DFT results

When an O atom (of a hydroxyl; neighbours Ga at 1.89 Å (which has 5 O), Zn at 2.00 Å (4 O); H at 0.976 Å; 0.98 Å from the defect) at interstitial H (charge +1; as a hydroxyl; nearest metals Ga at 2.4 Å, Zn at 2.6 Å, Ga at 2.7 Å, Ga at 3.3 Å and In at 3.4 Å) in amorphous oxide with a metal composition of In:Ga:Zn = 1:2:1 (1 eV broadening, energies calibrated against the measured ZnO peak) is calculated with LAK with a full core hole on r2SCAN geometries (remark: such values missed their lab check; a learned potential made the glass), the leading-edge position of the O K-edge XAS at σ_abs = 0.25 Mb is 533.99 eV, the centre of gravity of the oxygen K-edge X-ray absorption spectrum over 528–548 eV is 539.07 eV and the O K-edge absorption peak energy (single peak) is 537.7 eV.

We ran r2SCAN with a full core hole on an O atom (of a hydroxyl; neighbours Ga at 2.05 Å (which has 5 O), Zn at 2.15 Å (4 O), In at 2.33 Å (5 O); H at 0.972 Å; 0.97 Å from the defect) at interstitial H (charge +1; as a hydroxyl; nearest metals Ga at 2.4 Å, Zn at 2.6 Å, In at 2.7 Å, Ga at 3.2 Å and Zn at 3.3 Å) in low-density non-crystalline InGaZnO4 (mass density 4.75 g/cm³) (1 eV broadening, energies calibrated against the measured ZnO peak) (remark: such values missed their lab check; a learned potential made the glass; includes a lasting rearrangement of the glass) and found that its leading-edge position of the O K-edge XAS at σ_abs = 0.25 Mb is 533.50 eV, its centre of gravity of the oxygen K-edge X-ray absorption spectrum over 528–548 eV is 539.09 eV, its location of the 1st of 2 maxima in the O K-edge absorption cross-section is 536.3 eV and its photon energy of O K-edge absorption peak 2 of 2 is 539.1 eV.

We ran r2SCAN with a full core hole on an O atom (neighbours Ga at 1.97 Å (which has 6 O), In at 2.06 Å (5 O), In at 2.22 Å (6 O), Ga at 2.30 Å (5 O); 2.05 Å from the defect) at an O vacancy (charge +2; the missing O was bonded to 2 In and 1 Ga; nearest metals In at 2.2 Å, In at 2.2 Å, Ga at 2.9 Å, In at 3.1 Å and Ga at 3.2 Å) in amorphous In-Ga oxide (In:Ga = 2:1) (1 eV broadening, energy scale calibrated to ZnO's measured peak) (remark: such values missed their lab check; a learned potential made the glass) and found that its leading-edge position of the O K-edge XAS at σ_abs = 0.25 Mb is 531.32 eV, its centre of gravity of the oxygen K-edge X-ray absorption spectrum over 528–548 eV is 538.57 eV, its location of the 1st of 3 maxima in the O K-edge absorption cross-section is 534.5 eV, its photon energy of O K-edge absorption peak 2 of 3 is 538.5 eV and its energy of the 3rd of 3 absorption maxima at the oxygen K edge is 541.7 eV.

We ran LAK with a full core hole on r2SCAN geometries on an O atom (neighbours Zn at 1.98 Å (which has 4 O), Zn at 2.00 Å (4 O), In at 2.10 Å (4 O), In at 2.39 Å (6 O)) in amorphous indium zinc oxide with an atomic In:Zn ratio of 1:1 (quenched structure 6, no defects, broadening of 1 eV, energy axis shifted so the ZnO peak matches experiment) (remark: such values missed their lab check; a learned potential made the glass) and found that its leading-edge position of the O K-edge XAS at σ_abs = 0.25 Mb is 531.64 eV, its centre of gravity of the oxygen K-edge X-ray absorption spectrum over 528–548 eV is 538.44 eV, its location of the 1st of 3 maxima in the O K-edge absorption cross-section is 533.7 eV, its photon energy of O K-edge absorption peak 2 of 3 is 538.3 eV and its energy of the 3rd of 3 absorption maxima at the oxygen K edge is 547.0 eV.